Computed values

Formula; Space group; System; Method; Net spin moment (charge +1) [μB]; Net spin moment (charge 0) [μB]; Net spin moment (charge -1) [μB]
monoclinic ZrO₂; P2₁/c; nearest-neighbor F_O–Ti_Zr pair; HSE06; 0; 1; 2